CdZnBr4, sheet by DFT-PBE => mean in-plane Young's modulus of the sheet 24.47 N/m
GeTiO3 (Pm-3m, no. 221) by DFT (r2SCAN) (remark: doubtful) => hole mass (harmonic mean over directions) 1.448 m_e